DFT results

| compound | space group | functional | formation energy [eV per atom] |
|---|---|---|---|
| Na3Sn2ClF6 | R-3c | PBE | -2.38 |
| palmierite-type Ba3V2O8 | - | vdW-DF3-opt2 | -3.10 |